DFT results

* Cd3S2Te (space group P3m1): Stillinger-Weber (force field) (remark: without LO-TO splitting) highest-frequency Γ mode without LO–TO splitting 362 cm-1
* 2H-stannic sulfide (space group P-3m1), -2.4% equibiaxial strain in (0001): PBE+D3(BJ) strain component in the direction normal to (0001) 2.017 %
* Pb3S2Se (space group P-3m1): DFT-PBEsol elastic constant C33 82.91 GPa, elastic constant C44 50.01 GPa, Hill-averaged Poisson ratio 0.267, longitudinal wave velocity of the polycrystalline aggregate 3.553 km/s, polycrystalline transverse sound velocity 2.005 km/s, Debye characteristic temperature from elastic data 222.5 K
* Ga3NPAs (space group P3m1): SevenNet-l3i5 (machine-learned potential) minimum optical phonon frequency ω_min at the Γ point (imaginary modes negative) 37.53 cm-1
* Ga6P5As (space group P3m1), [0001], [1-100] shear strain component = +6.75%: DFT-r2SCAN average nearest-neighbor distance 2.358 Å, smallest first-neighbour distance of gallium 2.351 Å, first-shell Ga bond distance (max.) 2.455 Å
* ZrPtGe2Si2 (space group C2): r2SCAN+rVV10 E_form -0.14 eV/atom
* GaAlSe3 (space group Cm): SCAN calculated lowest direct bandgap 1.293 eV
* Ni4AgAuSn2 (space group P4/mmm), +0.75% equibiaxial strain in (001): DFT-PBE average volume per atom 14.9 Å3/atom